Simulation summary

* intermetallic Lu2Cu2In [P4/mbm], after r2SCAN structural relaxation: r2SCAN + Boltzmann transport with a constant mean free path (remark: this method missed its lab check; so anisotropic that a polycrystal's value can lie far from the mean) ordinary weak-field Hall coefficient at 295 K (negative if electron-like) (field along a) 1.91 ×10⁻¹⁰ m³/C, ordinary weak-field Hall coefficient at 295 K (negative if electron-like) (field along c) 0.772 ×10⁻¹⁰ m³/C, ordinary weak-field Hall coefficient at 295 K (negative if electron-like) (averaged over directions) 1.53 ×10⁻¹⁰ m³/C
* Cl2Cu4La5O4P4 [I4/mmm], after r2SCAN structural relaxation: LAK + Boltzmann transport with a constant relaxation time (remark: the same calculation in r2SCAN missed its lab check on Hall coefficients for a constant mean free path; a component's sign depends on the scattering that is assumed; may not be converged; so anisotropic that a polycrystal's value can lie far from the mean; numerically unsure, as it hardly conducts in one direction) ordinary weak-field Hall coefficient at 295 K (negative if electron-like) (field along a) 149 ×10⁻¹⁰ m³/C, ordinary weak-field Hall coefficient at 295 K (negative if electron-like) (field along c) -1.27 ×10⁻¹⁰ m³/C, ordinary weak-field Hall coefficient at 295 K (negative if electron-like) (averaged over directions) 99.1 ×10⁻¹⁰ m³/C
* Ti2Ni-type CoHf2, after r2SCAN structural relaxation: PBEsol + Boltzmann transport with a constant relaxation time (remark: the same calculation in r2SCAN missed its lab check on Hall coefficients for a constant mean free path) ordinary weak-field Hall coefficient at 295 K (negative if electron-like) -0.372 ×10⁻¹⁰ m³/C
* intermetallic IrBi2 [P2_1/c], structure optimized with r2SCAN, axes chosen so that c > a > b: HSE06 + Boltzmann transport with a constant relaxation time (remark: the same calculation in r2SCAN missed its lab check on Hall coefficients for a constant mean free path; without dispersion, so weakly bound layers or chains may lie too far apart; its Fermi surface is small, so slight doping could change this greatly; so anisotropic that a polycrystal's value can lie far from the mean) ordinary weak-field Hall coefficient at 295 K (negative if electron-like) (averaged over directions) 58.9 ×10⁻¹⁰ m³/C